DFT results

At the DFT-r2SCAN level, neutral V_N (next to 3 Ti and 3 Zr) in HfZrTiN3 (P3m1) (24-atom cell, μi = μi(pure element)) shows an E_form of 3.38 eV.